compound & space group & system & functional & remark & result & observed \\
\hline
spinel CdIn2O4 & Fd-3m & +1% biaxial strain in the (110) plane & DFT (r2SCAN) & - & total energy per atom referenced to zero strain 1.935 meV atom⁻¹; average in-plane stress (σxx + σyy)/2 (tensile > 0) 2.231 GPa & - \\
monoclinic Zr₂TaSe₄Te₂ & C2/m, No. 12 & - & r²SCAN+D3(BJ) & - & V/N 26 Å3/atom & - \\
orthorhombic Al₄NP₃ & Amm2, No. 38 & -0.75% biaxial strain in the (001) plane & PET-OMAD-S (machine-learned potential) & - & total energy per atom referenced to zero strain 0.798 meV atom⁻¹; average in-plane stress (σxx + σyy)/2 (tensile > 0) -0.975 GPa & - \\
hexagonal TiMo₂AlC₂ & P6₃/mmc, No. 194 & - & PET-OMAD-S (machine-learned potential) & - & heat of formation -0.5 eV atom⁻¹ & - \\
orthorhombic In₄AlN₅ & Imm2, No. 44 & +2.4% uniaxial strain along [010], other dimensions held & B1WC & - & calculated lowest direct band-gap energy E_dir 0.851 eV & - \\
orthorhombic Au₃NbSe₂Te₂ & Cmm2, No. 35 & - & DFT (PBEsol) & - & heat of formation -0.3 eV atom⁻¹ & - \\
orthorhombic gallium tantalate (GaTaO₄) & Pnc2, No. 30 & - & DFT (PBEsol) & - & heat of formation -2.5 eV atom⁻¹ & - \\
tetragonal HfZrZnIn & I4/mmm, No. 139 & - & DFT (PBEsol) & - & electronic density of states near the Fermi level (within about 0.4 eV) 0.779 states/eV per atom; Hill shear modulus 51.88 GPa; Young's modulus (Voigt–Reuss–Hill average) 134.5 GPa; maximum phonon frequency at Γ (simulation cell) 205.2 1/cm; E_mix (ref. Zr₂ZnIn and Hf₂ZnIn, both P4/mmm) -2.364 meV atom⁻¹; ν_VRH 0.296 & - \\
monoclinic Cd₂Hg₃STe₄ & Cm, No. 8 & -1.6% uniaxial strain along [010] & DFT (r2SCAN) & - & length of lattice vector a 23.69 Å; cell length b 4.487 Å; cell length c 6.476 Å; ρ_calc 6.866 g/cm^3; ⟨dNN⟩ 2.719 Å; min. Cd–1NN distance 2.545 Å & - \\
tetragonal RbNa₂SbO₄ & I4̄2m, No. 121 & +3% biaxial strain in the (001) plane & MACE-MPA-0+D3(BJ) (machine-learned potential) & - & total energy per atom referenced to zero strain 7.838 meV atom⁻¹; average in-plane stress (σxx + σyy)/2 (tensile > 0) 2.436 GPa & - \\
HfZrTa2Si2 & Fmm2 & - & DFT (r2SCAN) & - & resistivity ρ at 300 K 27 micro-ohm cm & - \\
K3AuSeS & R3c & - & r²SCAN+D3(BJ) & - & static relative permittivity 6 & - \\
trigonal AgLi₂LaP₂ & P3̄m1, No. 164 & +1.5% uniaxial strain along [0001] & DFT (LDA) & doubtful: the gap is so narrow that the bands may be crossed or inverted & calculated lowest direct band-gap energy E_dir 0.140 eV & - \\
monoclinic ZnCd₂Al₃Bi₃Se₃ & Cm, No. 8 & on the lattice of ZnCd2Al3Bi3Te3 & DFT (PBEsol) & - & lowest optical phonon frequency at Γ (imaginary shown as negative) 40.21 1/cm & - \\
cubic sodium antimonide & Fm3̄m, No. 225 & - & GLLB-SC & - & calculated lowest direct band-gap energy E_dir 2.074 eV & Na3Sb (hexagonal, Na3As type, P63/mmc): band gap = 1.1 eV (n-type) \\
monoclinic AsSe₂ & P2₁, No. 4 & - & rVV10 & - & maximum phonon frequency at Γ (simulation cell) 252.5 1/cm & - \\
CuAu-ordered copper aluminium diselenide & - & - & hybrid DFT (HSE06) & - & calculated bandgap energy 2.2 eV & CuAlSe2 (I-42d): band gap = 2.67 eV (direct) \\
monoclinic K₂CaMg₂Te₄ & C2/m, No. 12 & - & DFT (PBEsol) & doubtful & direction-averaged hole mass mh (harmonic mean) 0.618 m0 & - \\
tetragonal Y₂ZrO₃ & I4/mmm, No. 139 & - & hybrid DFT (HSE06) & - & lowest optical phonon frequency at Γ (imaginary shown as negative) 112.2 1/cm & - \\
orthorhombic Cu₃Zn₅ & Cmmm, No. 65 & - & MACE-MPA-0 (machine-learned potential) & without LO-TO splitting & highest optical phonon frequency at Γ 185 1/cm & - \\
orthorhombic Hf₄N & Cmmm, No. 65 & - & SCAN+rVV10 & - & V/N 18 Å3/atom & - \\
monoclinic Y₄SnGe₃ & Cm, No. 8 & - & hybrid DFT (HSE06) & - & V/N 24 Å3/atom & - \\
orthorhombic Hf₃Mn₂In & Cmmm, No. 65 & - & hybrid DFT (HSE06) & doubtful: a missing or small moment may come from starting with too little spin, or none & electronic density of states near the Fermi level (within about 0.2 eV) 0.587 states/eV per atom & - \\
SnGe2SeS2 & Cm & - & DFT (r2SCAN) & doubtful: it relaxed to a cell whose proportions differ from the given one's by over 8% & V/N 24 Å3/atom & - \\
tetragonal La₂Zn₂AsSbO₂ & P4mm, No. 99 & +2.4% biaxial strain in the (001) plane & DFT (PBEsol) & - & total energy per atom referenced to zero strain 9.794 meV atom⁻¹; average in-plane stress (σxx + σyy)/2 (tensile > 0) 3.238 GPa & - \\
monoclinic PS₂ & C2/m, No. 12 & - & rVV10 & - & calculated lowest direct band-gap energy E_dir 1.104 eV & - \\
monoclinic Ag₂Al₂SeS₃ & C2, No. 5 & - & DFT (r2SCAN) & - & Hill shear modulus 19.44 GPa; Young's modulus (Voigt–Reuss–Hill average) 53.20 GPa; maximum phonon frequency at Γ (simulation cell) 440.1 1/cm; E_mix (ref. AgAlSe₂ and AgAlS₂, both I4̄2d) 3.378 meV atom⁻¹; ν_VRH 0.368; polycrystalline longitudinal sound velocity 4.707 km s⁻¹ & - \\
tetragonal VNi₂Si₃ & P4̄m2, No. 115 & - & DFT (LDA) & doubtful: it includes the strain energy of another functional's geometry & heat of formation -0.4 eV atom⁻¹ & - \\
Ca4Ir2Pt2C3N & Fmmm & - & DFT (PBEsol) & - & lowest optical phonon frequency at Γ (imaginary shown as negative) 26.47 1/cm & - \\
Cd6SSe2Te3 & P3m1 & - & WC & doubtful: it includes the strain energy of another functional's geometry & heat of formation -0.4 eV atom⁻¹ & - \\
A15 V₃Ir & - & +2.25% shear strain between [001] and [110] & DFT (r2SCAN) & - & lowest optical phonon frequency at Γ (imaginary shown as negative) 136.9 1/cm & - \\
tetragonal Pt₃Pd & I4/mmm, No. 139 & -1.5% biaxial strain in the (001) plane & DFT (r2SCAN) & - & strain along the (001) plane normal 2.195 % & - \\